the gas-phase reaction Pd(hfac)2 → Pd(hfac) + hfac, hfac: hexafluoroacetylacetonato by a collision-limit estimate on ωB97M-V//PBE0-D3(BJ) (remark: not checked against measurements; the functionals disagree widely) => log10(k∞,max/s⁻¹) at 200 °C -12.9, log10(k∞,max/s⁻¹) at 300 °C -6.6, log10(k∞,max/s⁻¹) at 400 °C -2.2
ZnO (P6_3mc), Br_O at the PSF on the (11-20) plane, R = 1/2[1-101], q = +1 by r2SCAN => net atomic charge of Br from Bader analysis, site nearest the fault plane -0.58 e, nearest-neighbor distance of Br on the site nearest the fault plane 2.455 Å, bromine Bader net charge away from the fault (bulk-like site) -0.56 e, nearest-neighbor distance of Br far from the fault 2.467 Å